Computed values

compound; symmetry; case; theory; result
orthorhombic FeCo₂Sn₃; Pmma, orthorhombic; Ge substituting for Sn (next to 2 Co and 4 Fe), with 16.7% germanium; PBE; "lattice constant a 5.221 Å; lattice constant b 4.193 Å; lattice constant c 9.198 Å; mean distance from the doped site to its 6 nearest neighbours 2.542 Å; change in volume per atom -3.447 %"
SbSe3; P4/mmm; -; PBEsol; "lattice constant a 2.888 Å; lattice constant c 11.31 Å; density 6.315 g/cm³; mean distance to the nearest neighbour 2.811 Å; shortest distance between two atoms 2.794 Å"
TaNbCo6; P4/mmm; Ti substituting for Ta, 1 in 4; PBE; "lattice constant a 3.625 Å; lattice constant c 7.246 Å; mean distance from the doped site to its 12 nearest neighbours 2.548 Å; change in volume per atom -0.598 %"
rhombohedral ScCdAlO₄; R3m, rhombohedral; -; PBE; "lattice constant a 3.315 Å; lattice constant c 26.73 Å; density 4.864 g/cm³; mean distance to the nearest neighbour 1.990 Å; mean distance from Sc to its 6 nearest neighbours 2.156 Å"
rhombohedral Ti₂NbTa₂C₅; R3m, rhombohedral; Hf substituting for Ta (site 2 of 2), with 16.7% hafnium; PBE; "lattice constant a 3.142 Å; lattice constant c 38.33 Å; mean distance from the doped site to its 6 nearest neighbours 2.258 Å; change in volume per atom 0.704 %"
cubic Li₃TlTe₃; Pm3̄m, cubic; -; r²SCAN; lattice constant a 5.990 Å
rhombohedral GeSiC₂; R3m, rhombohedral; -; PBEsol; "lattice constant a 3.155 Å; lattice constant c 15.46 Å; density 4.662 g/cm³; mean distance to the nearest neighbour 1.905 Å; mean distance from Ge to its 4 nearest neighbours 1.958 Å"
cubic zinc sulfide; -; Cl substituting for S, 1/16 substitution; r²SCAN; "lattice constant a 5.434 Å; mean distance from the doped site to its 4 nearest neighbours 2.570 Å; change in volume per atom 2.643 %"
monoclinic GeSiO₄; P2₁, monoclinic; -; PBEsol; "lattice constant a 4.991 Å; lattice constant b 5.029 Å; lattice constant c 7.028 Å"
orthorhombic InGa₂Al₂As₅; Imm2, orthorhombic; -; PBE; "lattice constant a 4.115 Å; lattice constant b 4.119 Å; lattice constant c 29.20 Å"
AgAuCd2Sb2; R3m; -; PBE; "lattice constant a 4.722 Å; lattice constant c 23.13 Å; density 8.624 g/cm³; mean distance to the nearest neighbour 2.888 Å; shortest distance between two atoms 2.887 Å"
rhombohedral yttrium scandate (YScO₃); R32, rhombohedral; F substituting for O (site 1 of 2), 1/18 substitution; r²SCAN; "lattice constant a 5.609 Å; lattice constant c 14.61 Å; mean distance from the doped site to its 4 nearest neighbours 2.382 Å; change in volume per atom 1.072 %"
orthorhombic In₃AlAs₃Bi; Amm2, orthorhombic; -; r²SCAN; "lattice constant a 4.344 Å; lattice constant b 8.732 Å; lattice constant c 12.35 Å"
Sb2STe2; R3m; -; PBE+D3(BJ); "lattice constant a 4.146 Å; lattice constant c 28.66 Å; density 6.198 g/cm³; mean distance to the nearest neighbour 2.899 Å; mean spacing of the layers 9.554 Å"
rhombohedral YSc₂Al₂N₅; R3m, rhombohedral; C substituting for N (site 5 of 5), with 6.67% carbon; PBE; "lattice constant a 3.151 Å; lattice constant c 38.35 Å; mean distance from the doped site to its 6 nearest neighbours 2.321 Å; change in volume per atom 0.752 %"
triclinic In₃Ga₃P₅As; P1, triclinic; -; PBE; "lattice constant a 4.068 Å; lattice constant b 7.062 Å; lattice constant c 10.80 Å; density 4.522 g/cm³; mean distance to the nearest neighbour 2.445 Å; mean distance from Ga to its 4 nearest neighbours 2.424 Å"